{"formula": "cubic BN", "case": "V_N-V_B, charge -1, spin 1/2, about Cs symmetry, nucleus: B with 4 N at 1.51 to 1.59 Å, 1.51 Å from the atom with the most spin", "xc": "PBEsol on HSE06 geometries", "isotropic ¹¹B hyperfine coupling a [MHz]": -11.0, "axial ¹¹B hyperfine coupling b (A∥ = a + 2b) [MHz]": 1.86, "quadrupole coupling eQVzz/h of ¹¹B [MHz]": 0.51, "net spin on the atom (in its Voronoi cell) [electrons]": -0.002}
{"formula": "amorphous Al2O3 with 7.2 OH/nm²", "case": "reaction O-H* + BCl3 → O-BCl2* + HCl, at a gas pressure of 10 Pa, in a 1.11 nm² simulation cell", "xc": "transition-state theory on HSE06-D3(BJ)//r2SCAN+rVV10", "remark": "r2SCAN+rVV10 missed its lab check on sticking probabilities; a lower path may exist; one patch of a glass that a learned potential made; other bonds change too; the saddle may be that of another motion; the slab has a lower form; with estimated vibrations", "log10 of the reverse rate constant in s⁻¹ (250 °C)": 7.8, "log10 of the reaction probability per collision (250 °C)": 0.0}
{"formula": "bond scission of adsorbed COH that gives CO* and H* on iridium (211)", "xc": "optB88-vdW//rev-vdW-DF2", "remark": "the same calculation in rev-vdW-DF2 missed its lab check", "activation barrier from the adsorbed reactant [eV]": 0.46}
{"formula": "amorphous HfO2 with 6.7 OH/nm²", "case": "methoxo(methyl)bis(methylcyclopentadienyl)hafnium adsorbed on a full inhibitor layer of (dimethylamino)trimethylsilane (bound by SiMe3(NMe2) + H* → SiC3H9* + C2H7N; 2.5 per nm²), at a gas pressure of 10 Pa, in a 1.19 nm² simulation cell", "xc": "transition-state theory on HSE06-D3(BJ)//r2SCAN+rVV10", "remark": "not checked against measurements; one patch of a glass that a learned potential made; with estimated vibrations", "log10 of the equilibrium fractional coverage by the intact molecule, ignoring reactions (250 °C)": -6.8}